Simulation summary

With DFT (PBEsol), we obtain for the band of the antisymmetric Si-N stretch of NH bonded to two Si (mixed with the bend of NH bonded to two Si; one mode per cell) at the reacting site before the step N-H* + MoF6 → N-MoF5* + HF on β-Si<sub>3</sub>N<sub>4</sub>(0001) with 6.0 NH<sub>2</sub>/nm² and 6.0 NH/nm² (cell area 1.5 nm²) a mean internuclear distance r of the bonds taking part in the stretch of 1.719 angstrom.